{"formula": "tetragonal AlGaPoS4", "sg": "I-4", "xc": "PET-MAD-S 1.6 (machine-learned potential)", "ΘD (elastic) [K]": 252.4}
{"formula": "tetragonal hafnium molybdenum antimonide Hf2MoSb", "sg": "P4/mmm", "xc": "GGA-PBEsol", "ΘD (elastic) [K]": 286.8}